L10 NiFe (P4/mmm) by EAM (force field) => energy relative to the P42/mmc structure 1.75 meV/atom